Simulation summary

Task: estimate the DFT (PBEsol) result for Hf at the Σ11 (332)[1-10] symmetric tilt grain boundary in bcc Mo (one solute atom per 0.93 nm²) (remark: only its sign in r2SCAN was checked against measurements).
Answer: change in Griffith work of interfacial separation per solute atom (Rice-Wang, negative if embrittling), solute kept at the site where cleavage finds it 0.08 eV

Q: What does r2SCAN meta-GGA give for Te-doped Σ3 (111)[1-10] symmetric tilt grain boundary of fcc Cu (0.66 nm² per solute atom) (remark: only its sign was checked against measurements)?
A: The Rice-Wang strengthening energy per solute atom (positive = strengthening, negative = embrittling), solute in its most stable site on either fracture surface is -2.80 eV and the segregation-induced change in ideal work of fracture per unit area, solute at its most stable site on either fracture surface is -0.68 J/m².

Task: estimate the RPBE result for Sn at the coincidence interface of W(001) with TiN(001) (one solute atom per 0.80 nm², matched at 8:9 surface cells, rotated by 45°, TiN strained by -0.2% and -0.2%) (remark: the same calculation in r2SCAN missed its lab check; an idealized interface, with no sites tried inside the TiN).
Answer: solute-induced change in the work of separation per solute atom in the Rice-Wang model, solute on the W side after fracture (negative = embrittling) -2.28 eV

Q: What does DFT (PBEsol) give for substitutional Ta on the Al site at the Σ3 (111)[1-10] symmetric tilt grain boundary of CsCl-type NiAl (0.57 nm² per solute atom) (remark: not checked against measurements; the fracture surfaces are metastable)?
A: The Rice-Wang strengthening energy per solute atom (positive = strengthening, negative = embrittling), solute in its most stable site on either fracture surface is 0.10 eV.

Task: estimate the r2SCAN meta-GGA result for Ta replacing Si at the coincidence-lattice interface between Si-terminated CoSi2(111) and β-Si3N4(0001) (0.49 nm² of interface per solute atom, surface cell ratio 4:1, relative rotation 0°, residual Si3N4 strain -1.2% / -1.2%) (remark: this method missed its lab check; an idealized interface, with no sites tried inside the Si3N4; depends on the coverage, as the cell is narrow; the fracture surfaces are metastable; holds only for this coverage, as the guest rebuilds the face; includes a transfer of charge that parted faces wouldn't have).
Answer: solute-induced change in the work of separation per solute atom in the Rice-Wang model, solute on the Si3N4 side after fracture (negative = embrittling) 0.54 eV and W_sep(segregated) − W_sep(clean) per unit area, solute on the Si3N4 fracture surface 0.18 J/m²

Q: What does rev-vdW-DF2 give for Zn dopant at the coincidence-site-lattice interface between Mo(110) and two stacked graphene sheets (1.12 nm² per solute atom, 16:22 coincidence of surface unit cells, 6.2° in-plane rotation, strain in graphene of -0.1% and -2.6%) (remark: the same calculation in r2SCAN missed its lab check; an idealized interface, with no sites tried inside the graphene)?
A: The Rice–Wang ΔW_sep per solute atom (solute on the graphene fracture surface, < 0 if embrittling) is 1.44 eV.

Task: estimate the RPBE result for Ti substituting for W at the coincidence interface of tetragonal WSi2(110) with Ti-terminated TiN(111) (one solute atom per 0.71 nm², matched at 4:9 surface cells, rotated by 0.2°, TiN strained by 1.2% and 0.4%) (remark: the same calculation in r2SCAN missed its lab check; an idealized interface, with no sites tried inside the TiN; the conductor would break within itself first).
Answer: solute-induced change in the work of separation per solute atom in the Rice-Wang model, solute on the TiN side after fracture (negative = embrittling) 2.13 eV

Task: estimate the r2SCAN meta-GGA result for the Ag_Si substitutional defect at the (011) twin boundary in MnP-type NiSi (0.66 nm² per solute atom) (remark: not checked against measurements).
Answer: Rice-Wang strengthening energy per solute atom (positive = strengthening, negative = embrittling), solute in its most stable site on either fracture surface -1.12 eV, segregation-induced change in ideal work of fracture per unit area, solute at its most stable site on either fracture surface -0.27 J/m² and E_seg^FS (substitutional in bulk NiSi → lowest-energy site on either fracture surface, negative = bound) -1.05 eV

Task: estimate the RPBE result for Mo at the coincidence interface of Ir(111) with N-terminated TiN(111) (one solute atom per 1.02 nm², matched at 16:13 surface cells, rotated by 13.9°, TiN strained by 0.8% and 0.8%) (remark: the same calculation in r2SCAN missed its lab check; an idealized interface, with no sites tried inside the TiN).
Answer: solute-induced change in the work of separation per solute atom in the Rice-Wang model, solute on the TiN side after fracture (negative = embrittling) 1.17 eV

Q: What does RPBE give for Mn on a Si site at the Si-terminated NiSi2(111)/Ti-terminated TiN(111) coincidence interface (0.88 nm² of interface per solute atom, surface cell ratio 7:12, relative rotation 10.9°, residual TiN strain -2.8% / -2.8%) (remark: the same calculation in r2SCAN missed its lab check; an idealized interface, with no sites tried inside the TiN; the conductor would break within itself first)?
A: The solute-induced change in the work of separation per solute atom in the Rice-Wang model, solute on the NiSi2 side after fracture (negative = embrittling) is 0.48 eV.

Q: What does RPBE give for Mg at the coincidence interface of Ru(0001) with Si-terminated 3C-SiC(111) (one solute atom per 0.76 nm², matched at 4:3 surface cells, rotated by 30°, SiC strained by 1.4% and 1.4%) (remark: the same calculation in r2SCAN missed its lab check; an idealized interface, with no sites tried inside the SiC)?
A: The solute-induced change in the work of separation per solute atom in the Rice-Wang model, solute on the Ru side after fracture (negative = embrittling) is -0.47 eV.

Q: What does DFT (PBEsol) give for S segregant at the N-terminated Mo(110)/WC-type TaN(0001) coincidence interface (1.05 nm² of interface per solute atom, surface cell ratio 15:14, relative rotation 0.4°, residual TaN strain 1.4% / -0.7%) (remark: the same calculation in r2SCAN missed its lab check; an idealized interface, with no sites tried inside the TaN; the fracture surfaces are metastable)?
A: The solute-induced change in the work of separation per solute atom in the Rice-Wang model, solute on the Mo side after fracture (negative = embrittling) is -4.17 eV.

Q: What does r2SCAN meta-GGA give for W substituting for Ni at the coincidence interface of NiAl(110) with Ru(0001) (one solute atom per 0.93 nm², matched at 8:15 surface cells, rotated by 30°, Ru strained by -0.2% and -2.2%) (remark: this method missed its lab check; an idealized interface, with no sites tried inside the Ru; the conductor would break within itself first)?
A: The solute-induced change in the work of separation per solute atom in the Rice-Wang model, solute on the NiAl side after fracture (negative = embrittling) is 0.85 eV and the W_sep(segregated) − W_sep(clean) per unit area, solute on the NiAl fracture surface is 0.15 J/m².

Task: estimate the RPBE+D4 result for Mg dopant at the coincidence-site-lattice interface between Rh(111) and two stacked graphene sheets (0.81 nm² per solute atom, 13:16 coincidence of surface unit cells, 13.9° in-plane rotation, strain in graphene of -1.6% and -1.6%) (remark: the same calculation in r2SCAN missed its lab check; an idealized interface, with no sites tried inside the graphene; its dispersion energy is unsure; its electronic state is unsure).
Answer: Rice–Wang ΔW_sep per solute atom (solute on the graphene fracture surface, < 0 if embrittling) 2.32 eV

Q: What does RPBE give for interstitial N at the coincidence interface of Si-terminated NiSi2(111) with O-terminated α-quartz SiO2(0001) (one solute atom per 0.88 nm², matched at 7:4 surface cells, rotated by 19.1°, SiO2 strained by 2.4% and 2.4%) (remark: the same calculation in r2SCAN missed its lab check; an idealized interface, with no sites tried inside the SiO2; the partner has distorted; may depend strongly on the coverage; the conductor would break within itself first; the bare oxygen-rich face may have a lower form)?
A: The solute-induced change in the work of separation per solute atom in the Rice-Wang model, solute on the NiSi2 side after fracture (negative = embrittling) is 0.20 eV.

Task: estimate the RPBE result for Cl substituting for Co at the coincidence interface of B20 CoSi(001) with TiN(001) (one solute atom per 0.77 nm², matched at 4:9 surface cells, rotated by 0°, TiN strained by -2.4% and -2.4%) (remark: the same calculation in r2SCAN missed its lab check; an idealized interface, with no sites tried inside the TiN; the interface was relaxed in a higher electronic state; the host has moments that may be an artifact).
Answer: solute-induced change in the work of separation per solute atom in the Rice-Wang model, solute on the TiN side after fracture (negative = embrittling) -3.63 eV

Q: What does RPBE give for substitutional Cu on the Sc site at the Al3Sc(111)/Ru(0001) coincidence interface (interfacial solute density of one atom per 0.87 nm², 3:13 surface cells in coincidence at 16.1°, ruthenium layer strained by 2.7% and 2.7%) (remark: the same calculation in r2SCAN missed its lab check; an idealized interface, with no sites tried inside the Ru; the conductor would break within itself first)?
A: The solute-induced change in the work of separation per solute atom in the Rice-Wang model, solute on the Al3Sc side after fracture (negative = embrittling) is 0.93 eV.

Task: estimate the r2SCAN meta-GGA result for P occupying Sc sites at the coincidence-lattice interface of Al3Sc(111) against N-terminated TiN(111) (0.87 nm² of interface per solute atom, surface cell ratio 1:4, relative rotation 0°, residual TiN strain -3.4% / -3.4%) (remark: this method missed its lab check; an idealized interface, with no sites tried inside the TiN; the conductor would break within itself first).
Answer: solute-induced change in the work of separation per solute atom in the Rice-Wang model, solute on the Al3Sc side after fracture (negative = embrittling) -0.38 eV and W_sep(segregated) − W_sep(clean) per unit area, solute on the Al3Sc fracture surface -0.07 J/m²

Task: estimate the RPBE result for Ge-doped Rh Σ5 (210)[001] symmetric tilt grain boundary (fcc) (0.81 nm² per solute atom) (remark: only its sign in r2SCAN was checked against measurements).
Answer: Rice-Wang strengthening energy per solute atom (positive = strengthening, negative = embrittling), solute in its most stable site on either fracture surface -0.70 eV

Q: What does DFT (PBEsol) give for substitutional Mg on the Rh site at the Σ3 (112)[1-10] symmetric tilt grain boundary of CsCl-type RhAl (0.87 nm² per solute atom) (remark: not checked against measurements)?
A: The Rice-Wang strengthening energy per solute atom (positive = strengthening, negative = embrittling), solute in its most stable site on either fracture surface is -1.93 eV.

Q: What does r2SCAN meta-GGA give for Ag segregant at the N-terminated Mo(110)/TiN(111) coincidence interface (0.98 nm² of interface per solute atom, surface cell ratio 14:13, relative rotation 0.8°, residual TiN strain 0.2% / -2.7%) (remark: this method missed its lab check; an idealized interface, with no sites tried inside the TiN; the fracture surfaces are metastable)?
A: The solute-induced change in the work of separation per solute atom in the Rice-Wang model, solute on the TiN side after fracture (negative = embrittling) is -1.23 eV and the W_sep(segregated) − W_sep(clean) per unit area, solute on the TiN fracture surface is -0.20 J/m².

Task: estimate the r2SCAN meta-GGA result for Re at the Cu(111)/β-Si3N4(0001) coincidence interface (0.50 nm² of interface per solute atom, surface cell ratio 9:1, relative rotation 0°, residual Si3N4 strain -0.3% / -0.3%) (remark: this method missed its lab check; an idealized interface, with no sites tried inside the Si3N4; the fracture surfaces are metastable; the conductor would break within itself first; holds only for this coverage, as the guest rebuilds the face; includes a transfer of charge that parted faces wouldn't have).
Answer: solute-induced change in the work of separation per solute atom in the Rice-Wang model, solute on the Si3N4 side after fracture (negative = embrittling) -0.32 eV and W_sep(segregated) − W_sep(clean) per unit area, solute on the Si3N4 fracture surface -0.10 J/m²

Q: What does r2SCAN meta-GGA give for Mg-for-Al substitution at the (211) twin boundary in θ-CuAl2 (0.74 nm² per solute atom) (remark: not checked against measurements)?
A: The Rice-Wang strengthening energy per solute atom (positive = strengthening, negative = embrittling), solute in its most stable site on either fracture surface is -0.11 eV, the segregation-induced change in ideal work of fracture per unit area, solute at its most stable site on either fracture surface is -0.02 J/m² and the E_seg^FS (substitutional in bulk CuAl2 → lowest-energy site on either fracture surface, negative = bound) is -0.41 eV.

Task: estimate the r2SCAN meta-GGA result for In at the coincidence boundary between Cu (111) and hexagonal wurtzite AlN (0001) terminated by Al (0.72 nm² of interface per solute atom, surface cell ratio 13:9, relative rotation 13.9°, residual AlN strain -2.2% / -2.2%) (remark: this method missed its lab check; an idealized interface, with no sites tried inside the AlN; the conductor would break within itself first; includes a transfer of charge that parted faces wouldn't have).
Answer: solute-induced change in the work of separation per solute atom in the Rice-Wang model, solute on the AlN side after fracture (negative = embrittling) -0.47 eV and W_sep(segregated) − W_sep(clean) per unit area, solute on the AlN fracture surface -0.10 J/m²